Computed values

Compound, Space group, Method, Result
B6Ta3Ti2, Cmmm, DFT-r2SCAN, Ti 3d projected DOS at the Fermi level (states/eV per Ti atom) 0.46; Ta 5d projected DOS at the Fermi level (states/eV per Ta atom) 0.33; B 2p projected DOS at the Fermi level (states/eV per B atom) 0.048
Ag3CaLa, Cmcm, DFT-r2SCAN, Ca 3d projected DOS at the Fermi level (states/eV per Ca atom) 0.53; La 5d projected DOS at the Fermi level (states/eV per La atom) 1.34; La 4f projected DOS at the Fermi level (states/eV per La atom) 0.15; Ag 4d projected DOS at the Fermi level (states/eV per Ag atom) 0.036
B2Ir5MgTi2, P4/mbm, DFT-r2SCAN, Ti 3d projected DOS at the Fermi level (states/eV per Ti atom) 0.32; Ir 5d projected DOS at the Fermi level (states/eV per Ir atom) 0.17; B 2p projected DOS at the Fermi level (states/eV per B atom) 0.040
CoFeP, P-62m, DFT-r2SCAN, Fe 3d projected DOS at the Fermi level (states/eV per Fe atom) 0.91; Co 3d projected DOS at the Fermi level (states/eV per Co atom) 0.35; P 3p projected DOS at the Fermi level (states/eV per P atom) 0.065
Ru6Sc5Ta, Cmmm, DFT-r2SCAN, Sc 3d projected DOS at the Fermi level (states/eV per Sc atom) 0.40; Ta 5d projected DOS at the Fermi level (states/eV per Ta atom) 0.58; Ru 4d projected DOS at the Fermi level (states/eV per Ru atom) 0.43
Ba2Bi3Sn, Pnma, r2SCAN+rVV10, Ba 5d projected DOS at the Fermi level (states/eV per Ba atom) 0.20; Sn 5s projected DOS at the Fermi level (states/eV per Sn atom) 0.081; Sn 5p projected DOS at the Fermi level (states/eV per Sn atom) 0.29; Bi 6s projected DOS at the Fermi level (states/eV per Bi atom) 0.021; Bi 6p projected DOS at the Fermi level (states/eV per Bi atom) 0.34
Ca2Ag5Ga3, Cmc21, DFT-r2SCAN, Ca 3d projected DOS at the Fermi level (states/eV per Ca atom) 0.39; Ag 4d projected DOS at the Fermi level (states/eV per Ag atom) 0.056; Ga 4s projected DOS at the Fermi level (states/eV per Ga atom) 0.045; Ga 4p projected DOS at the Fermi level (states/eV per Ga atom) 0.65
CoSc2Si, Amm2, DFT-r2SCAN, Sc 3d projected DOS at the Fermi level (states/eV per Sc atom) 0.50; Co 3d projected DOS at the Fermi level (states/eV per Co atom) 0.67; Si 3p projected DOS at the Fermi level (states/eV per Si atom) 0.33